Al4PN3, two-dimensional structure | DFT-PBEsol (remark: doubtful: the cell and its end members may not have kept one structure) | ΔE_mix vs. isostructural 2D AlN and 2D AlP: 173.8 meV atom⁻¹